Simulation summary

AgPt2NiSc4 (space group R-3m) by r²SCAN → unscreened intraband plasma energy 4.99 eV, minimum unscreened ħω_p over polarizations 4.78 eV, lowest plasmon energy 12.30 eV, plasmonic quality factor −ε1/ε2 at 633 nm 0.45, solar absorptance of an opaque sample 40 %, VLT (10 nm film) 53 %
PtRhAs (space group F-43m) by r²SCAN → unscreened intraband plasma energy 4.41 eV, lowest plasmon energy 9.10 eV, plasmonic quality factor −ε1/ε2 at 633 nm 0.08, solar absorptance of an opaque sample 46 %, VLT (10 nm film) 30 %, average interband ε₂ between 800 and 2500 nm 27
PtMg6 (space group Cmcm) by r²SCAN → unscreened intraband plasma energy 5.44 eV, minimum unscreened ħω_p over polarizations 4.59 eV, lowest plasmon energy 11.35 eV, plasmonic quality factor −ε1/ε2 at 633 nm 1.5, solar absorptance of an opaque sample 20 %, VLT (10 nm film) 26 %
Ni2PdCu6 (space group P-6m2) by r²SCAN → unscreened intraband plasma energy 6.35 eV, minimum unscreened ħω_p over polarizations 4.86 eV, plasmonic quality factor −ε1/ε2 at 633 nm 0.80, solar absorptance of an opaque sample 29 %, VLT (10 nm film) 29 %, width of the photon-energy range with hyperbolic dispersion 0.00 eV
Sr3Ag2 (space group R-3) by r²SCAN → unscreened intraband plasma energy 2.52 eV, minimum unscreened ħω_p over polarizations 2.32 eV, lowest plasmon energy 4.39 eV, transparency window width above the plasmon energy 0.00 eV, plasmonic quality factor −ε1/ε2 at 633 nm 1.2, solar absorptance of an opaque sample 32 %
V2CuGa (space group Pmmm) by r²SCAN → unscreened intraband plasma energy 3.76 eV, minimum unscreened ħω_p over polarizations 3.07 eV, lowest plasmon energy 16.99 eV, solar absorptance of an opaque sample 46 %, VLT (10 nm film) 15 %, width of the photon-energy range with hyperbolic dispersion 0.00 eV
SrLa2Si6 (space group P6/mmm) by r²SCAN → unscreened intraband plasma energy 5.35 eV, minimum unscreened ħω_p over polarizations 3.48 eV, lowest plasmon energy 13.91 eV, plasmonic quality factor −ε1/ε2 at 633 nm 0.99, solar absorptance of an opaque sample 35 %, VLT (10 nm film) 40 %
In2Ag8Cu (space group C2/m) by r²SCAN → unscreened intraband plasma energy 7.44 eV, minimum unscreened ħω_p over polarizations 7.10 eV, plasmonic quality factor −ε1/ε2 at 633 nm 1.7, solar absorptance of an opaque sample 18 %, VLT (10 nm film) 35 %, width of the photon-energy range with hyperbolic dispersion 0.00 eV
AuPt2Hf2 (space group P4/mbm) by r²SCAN → unscreened intraband plasma energy 4.46 eV, minimum unscreened ħω_p over polarizations 3.72 eV, lowest plasmon energy 13.59 eV, solar absorptance of an opaque sample 43 %, VLT (10 nm film) 34 %, width of the photon-energy range with hyperbolic dispersion 0.00 eV
Y3CBi (space group P4/mbm) by r²SCAN → unscreened intraband plasma energy 3.77 eV, minimum unscreened ħω_p over polarizations 3.57 eV, lowest plasmon energy 14.60 eV, plasmonic quality factor −ε1/ε2 at 633 nm 0.02, solar absorptance of an opaque sample 52 %, VLT (10 nm film) 50 %
Sc6Zn5Ge (space group Cmmm) by r²SCAN → unscreened intraband plasma energy 2.96 eV, minimum unscreened ħω_p over polarizations 2.62 eV, lowest plasmon energy 14.02 eV, solar absorptance of an opaque sample 48 %, VLT (10 nm film) 25 %, width of the photon-energy range with hyperbolic dispersion 0.00 eV
Nb3Sc2Si4 (space group P2_1/c) by r²SCAN → unscreened intraband plasma energy 2.48 eV, minimum unscreened ħω_p over polarizations 2.31 eV, lowest plasmon energy 18.39 eV, solar absorptance of an opaque sample 47 %, VLT (10 nm film) 25 %, width of the photon-energy range with hyperbolic dispersion 0.00 eV